* V_O near the interface of orthorhombic Hf0.5Zr0.5O2 with its (100) face on amorphous Al2O3, 0.8 Å into the orthorhombic Hf0.5Zr0.5O2 from interface 1, total charge 0, reaction: the O vacancy + H2 → 2 H on its cations: r2SCAN+rVV10 + transition-state theory with a kT/h prefactor (remark: one path at one site in one model; the bonds that change differ from those named; a carrier stays in the bands, so the reacting atoms have another charge; not checked against measurements) decadic logarithm of the ZPVE-corrected rate constant of the reverse reaction in s⁻¹ at 125 °C 7.7, decadic logarithm of the ZPVE-corrected rate constant of the reverse reaction in s⁻¹ at 400 °C 10.0
* amorphous indium gallium zinc oxide with an atomic ratio of In:Ga:Zn = 10:1:1, 105 O atoms, defect-free, melt-quenched sample 7: LAK on r2SCAN geometries (remark: such values missed their lab check; a learned potential made the glass) site-averaged absolute value of C_Q for ¹⁷O (all O sites) 2.89 MHz, ¹⁷O QCC C_Q (mean magnitude over the 42 oxygen atoms coordinated to 3 metal centers) 4.00 MHz, ¹⁷O QCC C_Q (mean magnitude over the 62 oxygen atoms coordinated to 4 metal centers) 2.18 MHz
* pristine MgO(100), Cl atom (bonded to Si, and to Mg of the surface; Cl-Si 2.29 Å, Cl-surface Mg 2.49 Å; one of 2 alike) of intact adsorbed SiHCl3, adsorbed at a surface density of 0.71 × 10¹⁴ per cm²: r2SCAN ΔSCF on r2SCAN+rVV10 geometries (remark: its lab check passed, but had no case like this; a bond of the surface opens) Cl 2p3/2 core-level binding energy (CLBE, from the surface's pre-adsorption vacuum level, aligned to one measured peak) 203.19 eV
* Hf substituting for one Al atom at a depth of 2.9 Å in Al-terminated NiAl(100): rev-vdW-DF2 (remark: this method missed its lab check on pure metals) segregation energy E_seg with respect to the same type of site at a depth of 5.7 Å (negative if this site is favoured) -0.24 eV
* clean (0001) face of Al2O3 in the alpha phase, adsorbed product of the step SiCl3* → SiCl2* + Cl* (earlier: Si2Cl6 dissociates at its bond to SiCl3; SiCl3 = trichlorosilyl), adsorbed at a surface density of 0.73 × 10¹⁴ per cm²: r2SCAN on r2SCAN+rVV10 geometries (remark: the product may have lower forms) change in the vacuum energy level from the adsorbate-free to the adsorbate-covered surface 0.87 eV
* 4H-SiC, C_i-O_i, 4H polytype, charge -2, C1 symmetry, local vibrational mode: the 3rd highest of 4 found about its light atoms, mainly a stretch of C-O: PBEsol at r2SCAN's lattice (remark: may lie within the host's longitudinal optical band) ω_harm 1005 cm^-1
* surface reaction SiH2I2(ads) → SiH2I(ads) + I(ads) on Ni/Si-terminated NiSi(111) initially covered with 6.9 Cl adatoms per nm², periodic surface cell of 1.16 square nanometres: harmonic transition-state theory on RPBE//rev-vdW-DF2 (remark: the barrier may be too low, as DFT didn't follow the whole path) lg(k_rev/s⁻¹) at 300 °C, site-normalised, unit coverages 0.6, log10 of the unblocked reaction probability per gas-surface encounter at 300 °C (no blocking by the layer) -25.4
* pristine Pt(111), ordered monolayer of the carboxylic acid C3H6O2 (R-COOH → RCOO* + ½ H2, R = ethyl): optB88-vdW on rev-vdW-DF2 geometries (remark: this kind of calculation missed its lab check) surface density that minimises the energy per adsorbed molecule (3.75, 4.28 and 5 compared) 5.00 molecules/nm²
* SiF3-SiH2SiH3 (Si cluster model), second transition state of Si-Si bond cleavage by OH⁻ in aqueous solution, 3 further explicit waters, etchant at 1 mol/L, associative path; at this point: 2 H transfers: ωB97M-V/SMD//B3LYP-D4 Si–Si(leaving group) Wiberg bond index 0.89, IAO charge on the central Si atom 1.66 e, IAO charge on the leaving Si 0.10 e
* amorphous Ta2O5 with a surface OH density of 4.7 nm⁻², etch step HBr(g) → Br (held as an anion, near the surface but with no covalent bond to it) + H (on 1 O) (HBr splitting its H-Br bond, starting over Ta and O), lateral cell size: 1.27 nm²: r2SCAN+rVV10 (remark: not checked against measurements; no saddle was found; one patch of a glass that a learned potential made; the barrier from the intact adsorbed state is unknown; the surface is metastable, as it has a lower form) energy barrier measured from the path's initial state 0.00 eV
* amorphous SiO2 with 4.1×10¹⁴ F atoms/cm², etch step (*O)3SiF + Cl(g) → (*O)2SiClF + *O• (Cl• breaking the Si-O back bond, from the Si side), site with one Si atom initially bonded to one F (1.56 Å) and three O (1.61, 1.62, 1.63 Å), 1.45 nm² surface cell: RPBE//r2SCAN+rVV10 (remark: r2SCAN+rVV10 missed its lab check on barriers; one patch of a glass that a learned potential made; one site of one small amorphous model; semilocal DFT tends to lower or remove radicals' barriers; the surface is metastable, as it has a lower form; without the halogen atom's spin-orbit coupling) transition-state energy relative to the separated reactants 1.01 eV
* amorphous InZnO_x (In/Zn = 1/1), Zn atom (bonded to 4 O at 1.96 to 2.04 Å), defect-free, melt-quenched sample 6: r2SCAN with semicore states (remark: such values missed their lab check; a learned potential made the glass) ⁶⁷Zn quadrupole coupling C_Q (eQV_zz/h) 15.8 MHz
* O vacancy with added 2 F near the interface of SiO2 on relaxed Si0.25Ge0.75(001), 0.0 Å from interface 1 on the amorphous SiO2 side: HSE06 (remark: one site in one model; not checked against measurements) passivation reaction energy Er (products minus reactants) using F2 molecules as the reference, with the Fermi level halfway between the Si0.25Ge0.75 band edges -8.11 eV, passivation reaction energy (negative if exothermic) from 2 HF, releasing H2 (Fermi level at mid-gap of Si0.25Ge0.75) -2.30 eV
* cubic Sc2O3 (Ia-3), N on O's site, net spin 1 μB at charge 0 and 0 μB at charge -1: r2SCAN (remark: this method missed its lab check) ε(0/-1) − Ev 1.46 eV, Ec − ε(0/-1) 2.98 eV
* gas-phase dissociative electron attachment e⁻ + VO(OEt)3 → V(OEt)3 + O⁻: B2GP-PLYP-D3(BJ)//ωB97X-D3(BJ) (remark: not checked against measurements) thermodynamic energy threshold E_thr at 0 K 5.65 eV
* vapor-phase protolysis Si(CH3)3(N(CH3)2) + HBr -> SiBr(CH3)3 + HN(CH3)2: transition-state theory with Eckart tunneling on ωB97M-V//ωB97X-D3(BJ) (remark: this method missed its lab check on rates; overstated, as the saddle lies below the reactants) base-10 logarithm of the limiting high-pressure rate constant k∞ in cm³ molecule⁻¹ s⁻¹ at 100 °C -15.8, base-10 logarithm of the limiting high-pressure rate constant k∞ in cm³ molecule⁻¹ s⁻¹ at 200 °C -15.5, base-10 logarithm of the limiting high-pressure rate constant k∞ in cm³ molecule⁻¹ s⁻¹ at 300 °C -15.3, base-10 logarithm of the limiting high-pressure rate constant k∞ in cm³ molecule⁻¹ s⁻¹ at 400 °C -15.2
* the aqueous cleavage of the Si-Br bond of Si(SiH3)3-Br (a cluster model of silicon after a halogen's etch) by water (helped by F⁻), 3 further explicit waters, etchant at 1 mol/L, associative path: r2SCAN-D4/SMD//B3LYP-D4 (remark: this method missed its lab check; rough, as its top isn't a saddle) activation free energy at 25 °C (largest rise from the reactants or any earlier minimum) 26.4 kJ mol⁻¹, log10 of the per-bond transition state theory rate in s⁻¹ at 25 °C in 1 M etchant 8.2
* Ta(NMe2)5 adsorbed on fluorinated rutile TiO2(110), with 5.2 terminal F and 5.2 bridging F per nm², coverage 0.87 per nm², reacted: TaC10H30N5F (with F from the surface, unbound), 1 N-N bond formed: r2SCAN+rVV10 (remark: not checked against measurements; electrons probably enter the slab's conduction band, so it's sensitive to the cell and method; depends on the slab's thickness; the surface is metastable, as it has a lower form; other products may be lower) reactive adsorption energy relative to the gas-phase molecule (negative = exothermic) -1.92 eV
* Si2N2O (No. 36), sinoite structure, c < b < a convention, loaded in tension along [010], lateral stresses free to relax: RPBE σ_true at 1% tensile strain 2.21 GPa, σ_true at 2.5% tensile strain 5.61 GPa, σ_true at 5% tensile strain 11.3 GPa, σ_true at 7.5% tensile strain 16.9 GPa, σ_true at 10% tensile strain 22.2 GPa, σ_true at 12.5% tensile strain 27.3 GPa
* wurtzite ZnO(10-10) fluorinated to 11.9 F/nm², F atom (in ClF; bonded to Cl) of reacted ClF3 (split into ClF2 (on O and Zn) and F (on Zn)), adsorbed at a surface density of 0.75 × 10¹⁴ per cm²: PBEsol ΔSCF on r2SCAN+rVV10 geometries (remark: not checked against measurements; the surface is metastable, as it has a lower form; other products may be lower; less sure, as electrons probably drifted into a level that the hole pulls down) core-level F 1s binding-energy shift relative to F bonded to Cl in gaseous ClF3, a mean over 3 such atoms -0.69 eV
* clean AlN(10-10), ordered monolayer of the alcohol C8H18O (R-OH → RO* + H*, R = octyl, H* on a surface anion), 3.24 molecules per square nanometre, with 1 in the computational cell: r2SCAN+rVV10 on rev-vdW-DF2 geometries (remark: not checked against measurements) ΔE_rxn per molecule (vs uncoated surface + gas, negative if favourable) -3.92 eV
* isolated Ni adatom at the B-type step (triangular microfacet) on Rh(111): transition-state theory on RPBE with PBEsol's prefactor (remark: the same calculation in r2SCAN+rVV10 missed its lab check on barriers) jump rate per path parallel to the step at its foot, 25 °C 34000 s⁻¹, jump rate per path parallel to the step at its foot, 100 °C 1.2e+06 s⁻¹, jump rate per path parallel to the step at its foot, 250 °C 7.5e+07 s⁻¹, jump rate per path parallel to the step at its foot, 400 °C 7.3e+08 s⁻¹
* (0001)-oriented β-Si3N4 covered by OH and NH species at respective areal densities of 6.0 and 6.0 per nm², etch step (*N)2SiF2 + HCl(g) → (*N)SiClF2 + *NH (HCl breaking the Si-N back bond; once the site has reacted with 1 HF; the site also has a dative bond to *NH2), lateral cell size: 1.50 nm²: r2SCAN+rVV10 (remark: a proton is already shared or passed in the adsorbed state; other bonds change too; the surface is metastable, as it has a lower form) vibrational zero-point correction to ΔE_ads of the unreacted molecule 0.14 eV
* interstitial C near the interface of SiO2 on the polar faces of 4H-SiC (model 3), 5.0 Å into the amorphous SiO2 from interface 2, the C face, (000-1), of 4H-SiC against SiO2, bonded to 1 O + 1 Si at charge +2, bonded to 1 O + 2 Si at charge -2: HSE06 (remark: one site in one model; this method missed its lab check) 17O isotropic hyperfine interaction at the main spin-bearing atom, charge state +1 -31.1 MHz
* reaction SiH3CH3* → SiH2CH3* + H* on Si-terminated tetragonal MoSi2(112) precovered with 3.6 (Cp) per nm², periodic surface cell of 1.65 square nanometres: r2SCAN+rVV10//rev-vdW-DF2 (remark: the same calculation in rev-vdW-DF2 missed its lab check on clean surfaces' barriers; the layer rearranges into a higher form than its reference, and a lower one may exist; the search may have missed a lower arrangement of the layer; the clean surface's cell may differ in width; it binds differently on the clean surface) change in apparent activation energy relative to the clean surface, both measured from the gas phase 0.68 eV
* gas-phase reaction NiCl2(thf) → NiCl2 + THF, thf: tetrahydrofuran: CCSD(T)//PBE0-D3(BJ) (remark: the program warned about an electronic state) bond dissociation enthalpy at 298 K 107.8 kJ mol⁻¹
* OSG (SiCOH) with one methyl group per Si atom (modeled as Si22C22O33H66), reaction Si-CH3 + CH3OH → Si-OCH3 + CH4 of one molecule with one Si-CH3 bond, at one 1.85 Å Si–C linkage selected for a low-energy final state, target Si bonded to 3 O and 1 C, leaving C to 3 H and 1 Si, with Si–C–X angles of 111°, 111° and 112°: r2SCAN+rVV10 (remark: the glass is a bond-switching model) ZPE correction to the energy of the reactant complex (relative to the isolated molecule and pristine glass) 0.07 eV, change in zero-point energy from the isolated gas molecule and empty glass to the transition state -0.07 eV, zero-point contribution to the reaction energy (referenced to the isolated molecule and the empty glass, by-product in the gas phase) -0.01 eV
* V_O–S complex near the a-SiO2/a-InGaZnO4 interface, 1.3 Å from interface 1 on the amorphous InGaZnO4 side: r2SCAN (remark: one site in one model; shallow levels aren't counted; the passivant doesn't stay bonded at the defect; includes a wider rearrangement of the stack; a more oxidized form may be more stable; its depth differs with its charge) stable charge state at the VBM of amorphous InGaZnO4 6 e
* Si0.5Ge0.5(100)-p(2×2) (clean, asymmetric-dimer model), surface Si atom (bonded to 3 Ge, and to Cl of the adsorbate; 0.5 Å below the adsorbate-free surface's top heavy atom) beside reacted SiCl4 (split into Cl3Si (on Ge) and Cl (on Si)), adsorbed at a surface density of 0.82 × 10¹⁴ per cm²: PBEsol ΔSCF on r2SCAN+rVV10 geometries (remark: its lab check passed, but had no case like this; one random arrangement of the alloy; other products may be lower) Si 2p3/2 core-level binding energy (CLBE, from the surface's pre-adsorption vacuum level, aligned to one measured peak) 105.05 eV, silicon 2p3/2 core-electron binding energy shift (ΔCEBE) from the same level in the substrate 0.76 eV
* organosilicate glass (SiCOH) with CH2 as a quarter of its bridges (modelled as Si32C16O48H32), reaction Si-C + CH3OH → Si-OCH3 + H-C of one molecule with one Si-C bond, at one 1.88 Å bond picked as typical, with the attacked Si bonded to 2 O and 2 C, and the leaving C to 2 H and 2 Si at angles of 107°, 108° and 118° to the bond: r2SCAN+rVV10 (remark: barely checked against measurements; the glass is a bond-switching model; probably about 0.2 eV too low, to judge by coupled cluster on molecules) ETS (vs. free gas + empty glass) 1.84 eV, activation energy relative to the molecule's lowest-energy state next to the bond 2.46 eV
* gas-phase reaction Al(C2H5)2Cl + HCl → Al(C2H5)Cl2 + C2H6: r2SCAN-D4//ωB97X-D3(BJ) (remark: the same calculation in ωB97M-V missed its lab check on activation energies) Δ‡H at 298 K (singlet PES, referenced to separated reactants) -18.4 kJ mol⁻¹
* gaseous LaEt2(NH2)⁺, doublet, cation of: amidodiethyllanthanum: ωB97X-D3(BJ) shortest centre–ligand La–C bond distance 2.401 Å, center-to-ligand d_max(La–C) 2.877 Å, distance between La and N 2.219 Å, θ(C–La–C) 109 degrees, minimum bond angle θ(C–La–N) 106 degrees, maximum bond angle θ(C-La-N) 111 degrees